First-principles data

[HSE06 level and multiphonon plus radiative capture, with detailed balance] Be–P pair in Al8Ga28N36: peak temperature in the DLTS spectrum = 588 K
[DFT (r2SCAN)] SnAuBa (space group Pnma): total magnetic moment per atom = 0.00 μB per atom
[DFT (r2SCAN)] RhAcGe (space group Pnma): total magnetic moment per atom = 0.00 μB per atom
[the Bethe-Salpeter equation (on r²SCAN's bands)] MgCaCs2Cl6 (space group Fm-3m), gap: G0W0: E_b^BSE (lowest singlet exciton) = 1.289 eV, energy of the first bright exciton relative to the lowest singlet exciton = 357 meV, energy of the first non-dark singlet exciton relative to the lowest singlet = 357 meV, total oscillator strength per unit volume of the lowest-energy bright exciton = 11.59 per nm³, lowest bright exciton oscillator strength for optimally polarised light = 11.6 per nm³, energy of the lowest singlet exciton relative to the lowest triplet = 170.9 meV